| Formula | Space group | Case | Functional | Remark | Result |
|---|---|---|---|---|---|
| am-InGaZnO4 | - | In atom (with a share of the trapped electrons; neighbours O at 2.15, 2.23, 2.31, 2.31 and 2.34 Å; nearest metal In at 2.81 Å; 2.98 Å from the defect) at interstitial H (charge -1; as a hydroxyl; nearest metals Zn at 2.2 Å, Zn at 2.3 Å, Ga at 2.4 Å, In at 2.7 Å and In at 3.0 Å) | HSE06 ΔSCF on r2SCAN geometries | not checked against measurements; a learned potential made the glass; it may ionize in a larger cell; metals trap two of the electrons, and in HSE06 such forms are almost never as stable as charge +1; includes a lasting rearrangement of the glass; without the cell's charged background, about 0.2 eV higher per unit of positive charge | ΔBE(In 3d) relative to the In mean in the defect-free film -0.76 eV |
| bixbyite In2O3 | #206 | O–Sn complex (O(i)–Sn(In)), charge +1, on the In site with 6 O at 2.13 to 2.23 Å, atom: In with 7 O at 2.15 to 2.23 Å, 2.2 Å from the defect | HSE06 ΔSCF on r2SCAN geometries | such values missed their lab check, which had only other elements | In 3d binding energy shift with respect to the corresponding site in the pristine bulk 0.31 eV; In 3d binding energy minus its site-averaged value in the defect-free lattice 0.33 eV |
| amorphous mixed oxide of indium, gallium and zinc in the atomic proportions 2:1:1 | - | In atom (neighbours O at 2.02, 2.02, 2.13, 2.15 and 2.17 Å; nearest metal Zn at 3.08 Å; 2.52 Å from the defect) at interstitial H (charge +1; as a hydroxyl; nearest metals In at 2.4 Å, In at 2.5 Å, Ga at 2.6 Å, In at 2.8 Å and In at 3.0 Å) | HSE06 ΔSCF on r2SCAN geometries | not checked against measurements; a learned potential made the glass; without the cell's charged background, about 0.2 eV higher per unit of positive charge | ΔBE(In 3d) relative to the In mean in the defect-free film -0.11 eV |
| amorphous mixed oxide of indium, gallium and zinc in the atomic proportions 2:1:2 | - | In atom (with a share of the trapped electrons; neighbours O at 2.16, 2.24, 2.24, 2.29 and 2.43 Å; nearest metal Zn at 2.66 Å; 2.57 Å from the defect) at interstitial H (charge -1; as a hydroxyl; nearest metals Zn at 2.5 Å, In at 2.6 Å, Ga at 2.6 Å, Zn at 2.6 Å and Zn at 2.7 Å) | r2SCAN ΔSCF | not checked against measurements; a learned potential made the glass; it may ionize in a larger cell; metals trap two of the electrons, and in HSE06 such forms are almost never as stable as charge +1; without the cell's charged background, about 0.2 eV higher per unit of positive charge | ΔBE(In 3d) relative to the In mean in the defect-free film -0.65 eV |
| amorphous mixed oxide of indium, gallium and zinc in the atomic proportions 5:1:6 | - | In atom (with a share of the trapped electrons; neighbours O at 2.18, 2.22, 2.24 and 2.34 Å; nearest metal Zn at 2.73 Å; 2.71 Å from the defect) at interstitial H (charge -1; as a hydroxyl; nearest metals Zn at 2.3 Å, Zn at 2.4 Å, In at 2.7 Å, In at 2.7 Å and In at 3.1 Å) | HSE06 ΔSCF on r2SCAN geometries | not checked against measurements; a learned potential made the glass; metals trap two of the electrons, and in HSE06 such forms are almost never as stable as charge +1; includes a lasting rearrangement of the glass; without the cell's charged background, about 0.2 eV higher per unit of positive charge | ΔBE(In 3d) relative to the In mean in the defect-free film -0.20 eV |
| amorphous mixed oxide of indium, gallium and zinc in the atomic proportions 4:1:1 | - | In atom (with a share of the trapped electrons; neighbours O at 2.12, 2.16, 2.21 and 2.24 Å; nearest metal Ga at 2.77 Å; 2.04 Å from the defect) at an O vacancy (charge 0; the missing O was bonded to 2 In, 1 Ga and 1 Zn; nearest metals Ga at 1.3 Å, In at 2.0 Å, In at 2.4 Å, Zn at 2.5 Å and In at 3.5 Å) | HSE06 ΔSCF on r2SCAN geometries | not checked against measurements; a learned potential made the glass | ΔBE(In 3d) relative to the In mean in the defect-free film -0.43 eV |
| amorphous mixed oxide of indium, gallium and zinc in the atomic proportions 1:1:4 | - | In atom (neighbours O at 2.04, 2.08, 2.09, 2.21 and 2.35 Å; nearest metal In at 3.12 Å; 2.43 Å from the defect) at an O vacancy (charge +2; the missing O was bonded to 2 In and 2 Zn; nearest metals Zn at 2.4 Å, In at 2.4 Å, In at 2.4 Å, Zn at 2.9 Å and Zn at 3.4 Å) | HSE06 ΔSCF on r2SCAN geometries | not checked against measurements; a learned potential made the glass; without the cell's charged background, about 0.2 eV higher per unit of positive charge | ΔBE(In 3d) relative to the In mean in the defect-free film 0.27 eV |
| amorphous In-Ga mixed oxide with a molar In-to-Ga ratio of 3:1 | - | In atom (neighbours O at 2.03, 2.11, 2.15 and 2.27 Å; H at 1.83 Å; nearest metal Ga at 3.04 Å; 1.83 Å from the defect) at interstitial H (charge -1; as H on metal; nearest metals In at 1.8 Å, In at 2.0 Å, Ga at 2.4 Å, In at 2.9 Å and In at 3.5 Å) | HSE06 ΔSCF on r2SCAN geometries | not checked against measurements; a learned potential made the glass; usually not the lowest form at this charge; includes a lasting rearrangement of the glass; without the cell's charged background, about 0.2 eV higher per unit of positive charge | ΔBE(In 3d) relative to the In mean in the defect-free film 0.12 eV |
| amorphous mixed oxide of indium, gallium and zinc in the atomic proportions 2:2:1 | - | In atom (with a share of the trapped electrons; neighbours O at 2.11, 2.13 and 2.18 Å; nearest metal In at 2.87 Å; 6.32 Å from the defect) at interstitial H (charge -1; as a hydroxyl; nearest metals Ga at 2.6 Å, In at 2.6 Å, Ga at 2.6 Å, In at 2.7 Å and Ga at 3.1 Å) | HSE06 ΔSCF on r2SCAN geometries | not checked against measurements; a learned potential made the glass; it may ionize in a larger cell; metals trap two of the electrons, and in HSE06 such forms are almost never as stable as charge +1; without the cell's charged background, about 0.2 eV higher per unit of positive charge | ΔBE(In 3d) relative to the In mean in the defect-free film -0.73 eV |
| amorphous mixed oxide of indium, gallium and zinc in the atomic proportions 10:1:1 | - | nearest metal to an H on metal at interstitial H (charge -1) | HSE06 ΔSCF on r2SCAN geometries | not checked against measurements; a learned potential made the glass; without the cell's charged background, about 0.2 eV higher per unit of positive charge; some sites include a lasting rearrangement of the glass; most sites probably have a lower form | ΔEB(In 3d) relative to the In average in the defect-free film (mean of 14 sites where the atom is In) -0.15 eV; lowest In 3d binding energy shift among 14 In sites with respect to the In average in the defect-free film -0.61 eV; highest indium 3d binding-energy shift among the 14 sites occupied by indium, with that element's mean in the defect-free film taken as zero 0.21 eV; In 3d core-level shift (CLS) from the mean In 3d binding energy of the defect-free film, averaged over the 4 sites with 4 O and 1 H nearest neighbours 0.04 eV; In 3d core-level shift (CLS) from the mean In 3d binding energy of the defect-free film, averaged over the 10 sites with 5 O and 1 H nearest neighbours -0.22 eV |
| amorphous In-Ga mixed oxide with a molar In-to-Ga ratio of 1:1 | - | In atom (with a share of the trapped electrons; neighbours O at 2.12, 2.31, 2.34, 2.37 and 2.48 Å; nearest metal In at 2.98 Å; 1.89 Å from the defect) at an O vacancy (charge 0; the missing O was bonded to 3 In; nearest metals In at 1.7 Å, In at 1.9 Å, In at 2.6 Å, Ga at 3.4 Å and Ga at 3.5 Å) | LAK ΔSCF on r2SCAN geometries | not checked against measurements; a learned potential made the glass | ΔBE(In 3d) relative to the In mean in the defect-free film -0.10 eV |